First-principles data

compound & case & functional & remark & core-level Ru 3d5/2 binding energy (from the Fermi level, calibrated to one measured line) [eV] & core-level Ru 3d5/2 binding-energy shift (relative to the substrate's own line) [eV] \\
\hline
clean Ru(0001) & surface Ru atom (bonded to 9 Ru, and to Hf of the adsorbate; level with the adsorbate-free surface's top heavy atom) beside the adsorbed product of the step Hf(NMe2)4 → Hf(NMe2)3* + NMe2*, adsorbate coverage of 0.99 per nm² & PBEsol ΔSCF on r2SCAN+rVV10 geometries & its lab check passed, but had no case like this; the product may have lower forms & 279.56 & -0.44 \\